Within HSE06, the La-Zn pair (La_Al–Zn_Al) in α-aluminum(III) oxide (charge 0, spin 1/2, about C1 symmetry, nucleus: Al with 6 O at 1.85 to 1.98 Å, 1.85 Å from the atom with the most spin) (remark: the isotropic part lacks core polarization) is found to have an isotropic ²⁷Al hyperfine coupling a of -14.5 MHz and an axial ²⁷Al hyperfine coupling b (A∥ = a + 2b) of 0.79 MHz.
The C-O pair (C_N–O_N) in aluminium nitride (charge -1, spin 1/2, about Cs symmetry, nucleus: Al with 4 N at 1.87 to 1.90 Å, 3.13 Å from the atom with the most spin, mean of 2 alike) was studied in HSE06 (remark: this charge is never the stable one; the isotropic part lacks core polarization), where its isotropic ²⁷Al hyperfine coupling a equals 28.8 MHz and its axial ²⁷Al hyperfine coupling b (A∥ = a + 2b) equals 1.23 MHz.